One CO molecule in glassy GeSe2 was studied in PBE0-D3(BJ) on r2SCAN+rVV10 geometries (remark: not checked against measurements; a learned potential made the glass; in some cells a lower path may be missing, or counted from a lower form of the glass, or one of the path's saddles is unconfirmed, so the barrier may be too low, or what the saddle joins is unconfirmed, or the top is approximate, as no saddle converged), where its overall diffusion barrier along the optimal minimum-energy path (MEP) through the glass, referenced to the lowest-energy site (5-cell median) equals 0.76 eV.

Within rev-vdW-DF2 on r2SCAN+rVV10 geometries, one Kr atom in amorphous Al2SiO5 (at one cell's bottleneck, in a ring of 5 Al, 1 Si and 6 O atoms, centred 1.09 Å from the nearest atom of the undisturbed glass, closest contact Kr to Al 2.42 Å) (remark: not checked against measurements; a learned potential made the glass; bonds of the glass change; counted from a lower form of the glass) is found to have an E_TS − E_min for diffusion (TS: highest point of the easiest path through the glass, min: lowest-energy site) of 4.09 eV.

Within rev-vdW-DF2 on r2SCAN+rVV10 geometries, one CO molecule in glassy TiSi2O6 (at one cell's bottleneck, in a ring of 3 Ti, 4 Si and 7 O atoms, centred 2.13 Å from the nearest atom of the undisturbed glass, closest contact C to O 2.46 Å) (remark: not checked against measurements; a learned potential made the glass; counted from a lower form of the glass) is found to have an E_TS − E_min for diffusion (TS: highest point of the easiest path through the glass, min: lowest-energy site) of 1.60 eV.

One N2 molecule in glassy LaAlO3 was studied in r2SCAN+rVV10 (remark: not checked against measurements; a learned potential made the glass; in some cells a lower path may be missing, or the gas only turns or shifts at the saddle, or one of the path's saddles is unconfirmed, so the barrier may be too low, or what the saddle joins is unconfirmed, or the barrier is only a lower bound for its path, or counted from a lower form of the glass, or the top is approximate, as no saddle converged), where its overall diffusion barrier along the optimal minimum-energy path (MEP) through the glass, referenced to the lowest-energy site (5-cell median) equals 2.29 eV and its ZPE-corrected E_a for diffusion (energy maximum on the lowest-barrier route through the amorphous solid, relative to the deepest site, median of 5 cells) equals 2.29 eV.

One N2 molecule in amorphous Nb2O5 (at one cell's bottleneck, in a ring of 7 Nb and 7 O atoms, centred 2 Å from the nearest atom of the undisturbed glass, closest contact N to O 2.38 Å) was studied in r2SCAN on r2SCAN+rVV10 geometries (remark: not checked against measurements; a learned potential made the glass; bonds of the glass change; a lower path may be missing; the energy may include a settling of the glass), where its E_TS − E_min for diffusion (TS: highest point of the easiest path through the glass, min: lowest-energy site) equals 2.77 eV.

One Ar atom in glassy HfAl2O5 was studied in rev-vdW-DF2 on r2SCAN+rVV10 geometries (remark: not checked against measurements; a learned potential made the glass; in some cells counted from a lower form of the glass, or the top is approximate, as no saddle converged, or one of the path's saddles is unconfirmed, so the barrier may be too low, or a lower path may be missing), where its overall diffusion barrier along the optimal minimum-energy path (MEP) through the glass, referenced to the lowest-energy site (5-cell median) equals 3.71 eV.